r²SCAN with HSE06 band edges predicts that the interface between In and BP (110) (remark: this method failed a lab check: a barrier's change between two contacts on one III–V crystal; this method failed a lab check: a barrier's change between two nitrides or other such compounds on Si or Ge) has a Φ<sub>Bn</sub> of 1.45 eV and a Φ<sub>Bp</sub> of 0.498 eV.
r²SCAN+rVV10 gives Cmcm YSi(010) on P42/mnm ZnF2(110), fit 3 (remark: this method failed a lab check: work of separation) an interface separation energy of 1.57 J m-2.
DFT (r2SCAN) predicts that Ta<sub>3</sub>N [C2/c, #15] has an E<sub>form</sub> of -0.77 eV per atom.
r²SCAN+rVV10 with HSE06 band edges predicts that cubic KTaO<sub>3</sub> (110) grown on tetragonal CuInSe<sub>2</sub> (110) has a VBM of KTaO<sub>3</sub> relative to CuInSe<sub>2</sub> of -2.87 eV and a CBM of KTaO<sub>3</sub> relative to CuInSe<sub>2</sub> of -0.178 eV.
r²SCAN+rVV10 with HSE06 band edges gives cubic AgBr (100) grown on tetragonal Ba<sub>2</sub>ZrO<sub>4</sub> (001), lattice match 2 a VBM of AgBr relative to Ba<sub>2</sub>ZrO<sub>4</sub> of 0.827 eV and a CBM of AgBr relative to Ba<sub>2</sub>ZrO<sub>4</sub> of -1.84 eV.
hybrid DFT (HSE06) predicts that greenockite (cadmium monosulfide) has a HSE06 conduction-band complexity factor of 1, a smallest principal electron effective mass (HSE06) of 0.17 m_0, a maximum eigenvalue of the electron effective mass tensor at the HSE06 level of 0.19 m_0, a minimum vertical separation between the two lowest conduction bands near the CBM (HSE06) of 1.55 eV, an assured electron Fermi-surface complexity factor N<sub>v</sub>*K* at the HSE06 level of 1 and an assured HSE06 electron DOS effective mass of 0.18 m_0.
r²SCAN+rVV10 gives the SnSe (100) [Pnma]/orthorhombic SnS (100) interface an interface separation energy of 0.561 J m-2, a minimum interfacial distance of 3.46 Å and an interface dipole barrier of -0.0353 eV.
r²SCAN+rVV10 gives the bcc Mo (100)/bcc Li (100) interface an interface separation energy of 2.03 J m-2, a minimum interfacial distance of 2.73 Å and a work function difference (Mo minus Li) of 0.848 eV.
r²SCAN with HSE06 band edges gives Ru2Si on GaP(001) (remark: this method failed a lab check: a barrier's change between two contacts on one III–V crystal; this method failed a lab check: a barrier's change between two nitrides or other such compounds on Si or Ge) a Φ<sub>Bn</sub> of 1.30 eV and a Φ<sub>Bp</sub> of 0.937 eV.
DFT (r2SCAN) gives Lu<sub>2</sub>Hf<sub>4</sub>Ga<sub>3</sub>N<sub>3</sub> [Cmcm, #63] a V/N of 16.1 Å³ per atom.
HSE06 with r²SCAN's spin-orbit shift predicts that 1L-TeO<sub>2</sub>/1L-TiNBr has a calculated bandgap of TiNBr of 1.60 eV and a calculated bandgap of TeO<sub>2</sub> of 3.67 eV.
r²SCAN+rVV10 with HSE06 band edges predicts that fcc Pb (110)/tetragonal GeO<sub>2</sub> (110) (remark: this method failed a lab check: a barrier's change between two metals on one substrate) has a Φ<sub>Bn</sub> of 0.483 eV and a Φ<sub>Bp</sub> of 3.27 eV.
DFT-PBEsol predicts that Ni<sub>4</sub>Hg<sub>2</sub>ZnAl<sub>2</sub> [I4/mmm, #139] has a calculated band gap of 0.00 eV.
r²SCAN+rVV10 gives the cubic NiAl (110)/rhombohedral NaScO<sub>2</sub> (10-14) interface a minimum interfacial distance of 1.88 Å and an interface dipole barrier of 2.40 eV.
DFT (r2SCAN) predicts that CoNi<sub>3</sub>Si<sub>8</sub> [Pm-3m, #221] has a shear modulus G of 86 GPa and a tensile modulus of 222 GPa.
r²SCAN+rVV10 predicts that the trigonal ZrTe<sub>2</sub> (0001)/L21 Co<sub>2</sub>FeAl (111) interface has an interface separation energy of 2.15 J m-2, a minimum interfacial distance of 2.53 Å and a work function difference (ZrTe<sub>2</sub> minus Co<sub>2</sub>FeAl) of 0.975 eV.
r²SCAN+rVV10 predicts that Pm-3m BaZrO3(110) on I-42d CuAlS2(110) has an interface separation energy of 1.31 J m-2, a minimum interfacial distance of 1.74 Å and an interface dipole barrier of -1.74 eV.
DFT (r2SCAN) gives LaYScAlO<sub>6</sub> [P4<sub>2</sub>/n, #86] an E<sub>form</sub> of -3.69 eV per atom.
r²SCAN+rVV10 predicts that the β-Ba<sub>2</sub>TiO<sub>4</sub> (010)/4H SiC (0001)A interface has an interface separation energy of 2.20 J m-2, a minimum interfacial distance of 1.69 Å and an interface dipole barrier of -1.74 eV.
r²SCAN+rVV10 with HSE06 band edges predicts that Fm-3m Li3Sb(110) on Fm-3m K2S(110), fit 3 has a VBM of Li<sub>3</sub>Sb relative to K<sub>2</sub>S of 2.82 eV and a CBM of Li<sub>3</sub>Sb relative to K<sub>2</sub>S of 0.494 eV.
r²SCAN+rVV10 with HSE06 band edges gives orthorhombic SrNbO<sub>3</sub> (010)/cubic CaS (100) (remark: this method failed a lab check: a barrier's change between two metals on one substrate) a Φ<sub>Bn</sub> of 0.696 eV and a Φ<sub>Bp</sub> of 2.70 eV.
r²SCAN+rVV10 with HSE06 band edges predicts that orthorhombic CaTiO<sub>3</sub> (001) grown on tetragonal Ga<sub>2</sub>AsP (100) [zincblende (110)] has a VBM of CaTiO<sub>3</sub> relative to Ga<sub>2</sub>AsP of -3.61 eV and a CBM of CaTiO<sub>3</sub> relative to Ga<sub>2</sub>AsP of -1.44 eV.
r²SCAN+rVV10 predicts that the tetragonal LaOF (001)/cubic SrTiO<sub>3</sub> (100) interface has an interface separation energy of 2.00 J m-2, a minimum interfacial distance of 1.96 Å and an interface dipole barrier of 0.160 eV.
r²SCAN+rVV10 predicts that the hexagonal BaAg<sub>5</sub> (0001)/cubic CaSe (100) interface (remark: this method failed a lab check: work of separation) has an interface separation energy of 0.725 J m-2.